Simulation summary

crystal & space group & system & functional & result \\
\hline
Zn₆IrRu & #164 & - & r2SCAN meta-GGA & V/N 13.5 Å³/atom \\
Ta₂In₅La₅Sr₄O₂₄ & #2 & ion: Bi3+, site: La1 & r2SCAN with spin-orbit coupling, ΔSCF scaled to measurement & position of the A absorption band of Bi³⁺ 3.27 eV; Bi³⁺ emission energy 2.93 eV \\
Ta₂Al₂KRbO₆F₆ & #44 & - & r2SCAN meta-GGA & ρ 4.79 g/cm^3; decomposition energy (negative if stable) 31 meV/atom; atomization energy per atom 5.94 eV per atom \\
HfCaS₃ & #62 & - & r2SCAN+rVV10 & formation energy -2.07 eV per atom \\
Al₄ZnSiAs₆ & #122 & - & HSEsol & calculated lowest direct bandgap 1.85 eV; calculated band gap including spin-orbit coupling 1.76 eV; ρ 4.09 g/cm^3; decomposition energy (negative if stable) 11 meV/atom \\
CaPt4P6 & R-3 & - & r2SCAN meta-GGA & formation energy -0.93 eV per atom \\
Pt2Cu & P-3m1 & - & r2SCAN meta-GGA & formation energy -0.13 eV per atom \\
Fe₄TiSc & #216 & - & r2SCAN meta-GGA & maximum magnetic moment on an individual atom 2.55 μ_B; saturation magnetisation μ_0M_s 0.95 T; magnitude of the spin polarisation of the Fermi-level density of states 24 % \\